Zr₄SnC₂As (P6̄m2, hexagonal)
functional: r2SCAN meta-GGA
resistivity ρ at 300 K: 22.6 μΩ cm

PtNiB₂ (Pmn2₁, orthorhombic), same cell size and shape as CoNiB₂
functional: r2SCAN meta-GGA
resistivity ρ at 300 K: 20.5 μΩ cm

HfTa₂W₃ (P3̄m1, trigonal), same cell size and shape as TiTa₂W₃
functional: DFT (PBEsol)
resistivity ρ at 300 K: 13.3 μΩ cm

YRuSi (P4/nmm, tetragonal)
functional: r2SCAN meta-GGA
resistivity ρ at 300 K: 42.5 μΩ cm

CdSc2ZrO (P4/mmm), on the lattice of MgSc2ZrO
functional: r2SCAN meta-GGA
resistivity ρ at 300 K: 33.9 μΩ cm

MgGa₃ (I4/mmm, tetragonal)
functional: DFT (PBEsol)
resistivity ρ at 300 K: 9.9 μΩ cm

HfMoGaC (P3̄m1, trigonal)
functional: DFT (PBEsol)
resistivity ρ at 300 K: 32.3 μΩ cm

Hf₂CN (Pmmn, orthorhombic)
functional: DFT (PBEsol)
resistivity ρ at 300 K: 10.5 μΩ cm

Ti₄N₂PSe (P6̄m2, hexagonal)
functional: r2SCAN meta-GGA
resistivity ρ at 300 K: 24.3 μΩ cm

Mg4IrPtSi2 (P-6m2), on the lattice of Mg4IrPtAl2
functional: r2SCAN meta-GGA
resistivity ρ at 300 K: 10.3 μΩ cm

ZrTiHfN₃ (Imm2, orthorhombic), same cell size and shape as ZrTiNbN₃
functional: r2SCAN meta-GGA
resistivity ρ at 300 K: 22.0 μΩ cm

Zr₃Ga (Pm3̄n, cubic)
functional: r2SCAN meta-GGA
resistivity ρ at 300 K: 56.4 μΩ cm

Zr₂PdSb₃ (P4̄m2, tetragonal)
functional: DFT (PBEsol)
resistivity ρ at 300 K: 39.2 μΩ cm

AgCuAu₂ (Pmm2, orthorhombic)
functional: DFT (PBEsol)
resistivity ρ at 300 K: 3.7 μΩ cm

AlYSn₂ (I4/mmm, tetragonal)
functional: DFT (PBEsol)
resistivity ρ at 300 K: 15.2 μΩ cm

BaPt₂As₂ (I4/mmm, tetragonal)
functional: DFT (PBEsol)
resistivity ρ at 300 K: 22.0 μΩ cm

Ru₂PtAl₃ (Cmmm, orthorhombic)
functional: r2SCAN meta-GGA
resistivity ρ at 300 K: 4.0 μΩ cm

YScGe₂ (Amm2, orthorhombic)
functional: r2SCAN meta-GGA
resistivity ρ at 300 K: 28.2 μΩ cm

Pd₅In (P6̄2m, hexagonal), same cell size and shape as Ag₅In
functional: r2SCAN meta-GGA
remark: doubtful
resistivity ρ at 300 K: 17.1 μΩ cm

La2Cu2GeSi (P4mm), on the lattice of La2Ru2GeSi
functional: DFT (PBEsol)
resistivity ρ at 300 K: 60.6 μΩ cm

Ba₂Zn₃ (Immm, orthorhombic), same cell size and shape as Ca₂Zn₃
functional: r2SCAN meta-GGA
resistivity ρ at 300 K: 63.0 μΩ cm

PtCd₃ (Pmmm, orthorhombic), same cell size and shape as PtAu₃
functional: DFT (PBEsol)
resistivity ρ at 300 K: 4.3 μΩ cm

Hf₄AgGa (I422, tetragonal)
functional: DFT (PBEsol)
resistivity ρ at 300 K: 107.7 μΩ cm

Sr2CaAg3 (P4/mmm)
functional: DFT (PBEsol)
resistivity ρ at 300 K: 17.8 μΩ cm